Simulation summary

Formula  Space group  System  Functional  Remark  Result
CdZnGe4O10  Amm2, #38  -2.4% biaxial strain in the (001) plane, other dimensions held  LDA  doubtful: it relaxed to a cell whose proportions differ from the given one's by over 8%  E(ε) − E(0) 16.37 meV atom⁻¹; average of the two in-plane principal stresses (tension taken as positive) -10.52 GPa
Ge2Sb2Te5  Cm, #8  +1.2% biaxial strain in the (100) plane  PET-OMAD-S (machine-learned potential)  -  E(ε) − E(0) 2.428 meV atom⁻¹; average of the two in-plane principal stresses (tension taken as positive) 1.067 GPa
PtAgCu3  R3m, #160  +3.6% biaxial strain in the (11-20) plane, other dimensions held  MACE-MPA-0 (machine-learned potential)  -  E(ε) − E(0) 30.92 meV atom⁻¹; average of the two in-plane principal stresses (tension taken as positive) 8.727 GPa
InGaScAlO6  Cm, #8  +2.4% biaxial strain in the (001) plane, other dimensions held  MACE-MPA-0 (machine-learned potential)  -  E(ε) − E(0) 13.65 meV atom⁻¹; average of the two in-plane principal stresses (tension taken as positive) 7.047 GPa
Ta2O5  Pmmn, #59  -0.5% biaxial strain in the (001) plane  PBE  -  E(ε) − E(0) 1.271 meV atom⁻¹; average of the two in-plane principal stresses (tension taken as positive) -2.457 GPa
cubic BaZrO3  -  +2.4% uniaxial strain along [001]  PBE  -  E(ε) − E(0) 6.255 meV atom⁻¹; axial stress under uniaxial loading (tensile positive) 5.481 GPa
MgZnO2  R-3m  -0.8% uniaxial strain along [1-100]  rigid-ion Morse (force field)  -  E(ε) − E(0) 0.511 meV atom⁻¹; axial stress under uniaxial loading (tensile positive) -2.204 GPa
cubic SrTiO3  -  +0.5% uniaxial strain along [111]  PBE  doubtful: it includes the strain energy of another functional's geometry  E(ε) − E(0) -1.896 meV atom⁻¹
CuAu-ordered AlGaAs2  -  -1.5% biaxial strain in the (110) plane  r²SCAN  -  E(ε) − E(0) 4.020 meV atom⁻¹; average of the two in-plane principal stresses (tension taken as positive) -1.919 GPa
vacancy-ordered double perovskite Cs2SnCl6  -  +0.75% biaxial strain in the (001) plane  r²SCAN  -  E(ε) − E(0) 0.039 meV atom⁻¹; average of the two in-plane principal stresses (tension taken as positive) 0.137 GPa
CoFe  Cmmm  +4.5% uniaxial strain along [100]  MEAM (force field)  -  E(ε) − E(0) 6.170 meV atom⁻¹; axial stress under uniaxial loading (tensile positive) 3.639 GPa
TiGeO4  P-421m  -0.75% biaxial strain in the (001) plane  PBE  -  E(ε) − E(0) 1.365 meV atom⁻¹; average of the two in-plane principal stresses (tension taken as positive) -2.503 GPa
rutile-type ZrO2  P42/mnm  +2.4% biaxial strain in the (100) plane  PET-OMat-S+D3(BJ) (machine-learned potential)  -  E(ε) − E(0) 12.26 meV atom⁻¹; average of the two in-plane principal stresses (tension taken as positive) 6.364 GPa
Nd2AlGaO6  R-3, #148  +1.5% biaxial strain in the (0001) plane  SevenNet-l3i5 (machine-learned potential)  -  E(ε) − E(0) 6.326 meV atom⁻¹; average of the two in-plane principal stresses (tension taken as positive) 5.856 GPa
TaNbMo2P4  P3m1, #156  +5.4% shear strain between [1-100] and [0001]  SevenNet-l3i5 (machine-learned potential)  -  E(ε) − E(0) 19.63 meV atom⁻¹; shear stress component 7.511 GPa
CuGaAl  Fmmm, #69  +3% biaxial strain in the (001) plane  SevenNet-l3i5 (machine-learned potential)  doubtful: it relaxed to a cell whose proportions differ from the given one's by over 8%  E(ε) − E(0) 8.027 meV atom⁻¹; average of the two in-plane principal stresses (tension taken as positive) 2.563 GPa
Ti2SiGeO8  Imm2  -3% biaxial strain in the (001) plane  PBEsol  -  E(ε) − E(0) 21.76 meV atom⁻¹; average of the two in-plane principal stresses (tension taken as positive) -12.83 GPa
BaPbSn2O6  P4/mmm, #123  -0.8% biaxial strain in the (001) plane  SevenNet-0 (machine-learned potential)  -  E(ε) − E(0) 1.689 meV atom⁻¹; average of the two in-plane principal stresses (tension taken as positive) -2.397 GPa
HgCd3S2Se2  P3m1, #156  +3% biaxial strain in the (0001) plane, other dimensions held  SevenNet-l3i5+D3(BJ) (machine-learned potential)  -  E(ε) − E(0) 17.14 meV atom⁻¹; average of the two in-plane principal stresses (tension taken as positive) 3.161 GPa
CdI2-type HfSe2  -  -3% biaxial strain in the (0001) plane  LDA  -  E(ε) − E(0) 19.51 meV atom⁻¹; average of the two in-plane principal stresses (tension taken as positive) -4.393 GPa
Bi2Br3I3  -  nanosheet, +4.8% uniaxial strain in its plane, at right angles to a shortest lattice vector  PET-OMat-S (machine-learned potential)  -  E(ε) − E(0) 4.093 meV atom⁻¹; uniaxial membrane stress (negative in compression) 0.433 N/m
MgZn4O5  R3m, #160  -1.5% biaxial strain in the (0001) plane  LDA  -  E(ε) − E(0) 4.207 meV atom⁻¹; average of the two in-plane principal stresses (tension taken as positive) -3.874 GPa
CoAgCu3  I4mm, #107  -0.8% biaxial strain in the (001) plane  PET-OMat-S (machine-learned potential)  -  E(ε) − E(0) 0.577 meV atom⁻¹; average of the two in-plane principal stresses (tension taken as positive) -0.933 GPa
Ag2Mg2CO  R3m, #160  +0.8% biaxial strain in the (0001) plane  SevenNet-l3i5 (machine-learned potential)  -  E(ε) − E(0) 0.772 meV atom⁻¹; average of the two in-plane principal stresses (tension taken as positive) 0.954 GPa